{"formula": "cuprous oxide", "sg": "Pn-3m, cubic", "case": "uniaxial [001] strain of -1.5%", "xc": "PBE", "energy relative to the unstrained cell [meV/atom]": 0.300, "uniaxial stress, positive in tension [GPa]": -0.350}